First-principles data

| Crystal | Symmetry | Case | Theory | Result |
|---|---|---|---|---|
| ZrTi7N4 | Amm2 | uniaxial strain ∥ [001]: -1% | DFT (PBE) | softest optical mode frequency at q = 0 (negative if unstable) 71.72 cm⁻¹ |
| LuBiAl2O6 | P4/mmm | - | MACE-MPA-0+D3(BJ) (machine-learned potential) | softest optical mode frequency at q = 0 (negative if unstable) -257.3 cm⁻¹ |
| YbNbO4 | Cmmm | - | MACE-MPA-0 (machine-learned potential) | softest optical mode frequency at q = 0 (negative if unstable) -186.1 cm⁻¹ |
| GaAlAsSb | P3m1 | - | DFT (PBEsol) | softest optical mode frequency at q = 0 (negative if unstable) 44.84 cm⁻¹ |
| WO2 | P4_2/mnm | fixed SnO2 cell | DFT (PBEsol) | softest optical mode frequency at q = 0 (negative if unstable) -368.0 cm⁻¹ |
| SrPbTi2O6 | I4mm | - | MACE-MPA-0 (machine-learned potential) | softest optical mode frequency at q = 0 (negative if unstable) 37.78 cm⁻¹ |
| ScInAl2N4 | P3m1 | - | DFT (PBE) | softest optical mode frequency at q = 0 (negative if unstable) 84.02 cm⁻¹; ⟨ε_∞⟩ 5.942; direction-averaged n(0) 2.438 |
| fluorite-type CoSi2 | Fm-3m | ε_biax = -4.5% in the (001) plane | PET-OMat-S (machine-learned potential) | softest optical mode frequency at q = 0 (negative if unstable) 273.2 cm⁻¹ |
| beta-Ge3N4 | - | - | DFT (PBEsol) | softest optical mode frequency at q = 0 (negative if unstable) 105.0 cm⁻¹; ⟨ε_∞⟩ 5.183 |
| RhRu2Ni | P3m1 | - | PET-OMat-S (machine-learned potential) | softest optical mode frequency at q = 0 (negative if unstable) 114.3 cm⁻¹ |
| AgAuTe | Cmcm | - | DFT (PBEsol) | softest optical mode frequency at q = 0 (negative if unstable) 23.63 cm⁻¹ |
| NiO | P4_2/mmc | - | DFT (PBE) | softest optical mode frequency at q = 0 (negative if unstable) 209.0 cm⁻¹ |
| Ta2Mo2Se7Te | P3m1 | - | PBE+D3(BJ) | softest optical mode frequency at q = 0 (negative if unstable) 15.40 cm⁻¹ |
| SrZn4S5 | R-3m | - | PET-OMAD-S (machine-learned potential) | softest optical mode frequency at q = 0 (negative if unstable) -84.16 cm⁻¹ |
| Ga2SeS | P63mc | +1.5% biaxial strain in the (0001) plane | PBE+D3(BJ) | softest optical mode frequency at q = 0 (negative if unstable) 23.23 cm⁻¹ |
| h-BN | - | ε_biax = -0.75% in the (0001) plane | GFN1-xTB (tight binding) | softest optical mode frequency at q = 0 (negative if unstable) 18.37 cm⁻¹ |
| hcp Y | P63/mmc | - | DFT (PBEsol) | softest optical mode frequency at q = 0 (negative if unstable) 89.93 cm⁻¹ |
| CsPbClI2 | Pmmm | - | DFT (PBE) | softest optical mode frequency at q = 0 (negative if unstable) -30.53 cm⁻¹ |
| Ce3HfO8 | C2/m | - | DFT (PBEsol) | softest optical mode frequency at q = 0 (negative if unstable) 44.02 cm⁻¹ |
| ZnIn2S2Se2 | Cmm2 | - | SevenNet-0+D3(BJ) (machine-learned potential) | softest optical mode frequency at q = 0 (negative if unstable) 53.38 cm⁻¹ |
| Ge2PBr | - | sheet, +1% biaxial strain in its plane | DFT (PBEsol) | softest optical mode frequency at q = 0 (negative if unstable) 41.92 cm⁻¹ |
| In4PAs3 | P-43m | - | GFN1-xTB (tight binding) | softest optical mode frequency at q = 0 (negative if unstable) 17.89 cm⁻¹ |
| TiO2-II | - | uniaxial strain ∥ [001]: -0.8% | MACE-MPA-0 (machine-learned potential) | softest optical mode frequency at q = 0 (negative if unstable) 114.0 cm⁻¹ |
| LiCuO2 | C2/m | - | optB88-vdW | softest optical mode frequency at q = 0 (negative if unstable) 172.5 cm⁻¹ |